{"compound": "threefold-coordinated C atom with one dangling bond and three Si neighbours, near the interface between SiO2 and the polar (0001) and (000-1) faces of 4H-SiC (model no. 3)", "system": "C-face (000-1) 4H-SiC under study at interface 2 with SiO2, defect depth 0.9 Å in the 4H-SiC", "method": "HISS", "remark": "one site in one model; the same calculation in HSE06 failed its lab check", "E(0/-1) − E_V in terms of the 4H-SiC valence band edge [eV]": 2.24}